crystal & experiment & theory & remark & result \\
\hline
I-42d ZnSnAs2(110) on I-42d CuInSe2(110) & - & r2SCAN+rVV10 & not checked against measurements & valence offset (film less substrate) 0.01 eV; conduction offset (film less substrate) 0.28 eV \\
cubic ZrN(100)/cubic YPo(100) stack & - & r2SCAN+rVV10 & - & work of separation 1.07 J/m²; shortest distance across 2.56 Å; contact potential -1.27 eV \\
cubic AlAs(110)/tetragonal AlGaAs2(112) [zincblende (110)] heterojunction, fit 2 & - & r2SCAN+rVV10 with dielectric-dependent hybrid r2SCAN band edges & not checked against measurements & valence offset (film less substrate) -0.36 eV; conduction offset (film less substrate) 0.02 eV \\
cubic ZnTe(110)/rhombohedral CuInO2(01-12) stack & - & r2SCAN+rVV10 & - & work of separation 0.86 J/m²; shortest distance across 2.04 Å; interface dipole 0.53 eV \\
amorphous Si0.5Ti0.5O1.22N0.52–InGaP2 interface & - & r2SCAN with hybrid band edges & a learned potential made the glass; this method failed its lab check & electron barrier 1.148 eV; hole barrier 1.683 eV \\
cubic ScAl3(110)/cubic GaAs(110) Schottky contact & - & r2SCAN+rVV10 with HSE06 band edges & this method failed a lab check: a barrier's change between two metals on one substrate & electron barrier 0.95 eV; hole barrier 0.36 eV \\
cubic InP(100)/cubic CdS(100) heterojunction, fit 2 & the interface of InP with CdS: valence band offset 0.77 eV (InP's edge is the higher, (110) face, crystalline CdS on InP(110), photoemission) & r2SCAN+rVV10 with dielectric-dependent hybrid r2SCAN band edges & - & valence offset (film less substrate) 0.85 eV \\
film of Pt(001) on B-type pentoxide-type Nb2O5(110) & - & r2SCAN+rVV10 & this method failed a lab check: a work of adhesion's change between two substrates & work of separation 1.11 J/m²; work of adhesion (at most twice the metal's surface energy) 1.11 J/m²; contact angle 124 degrees \\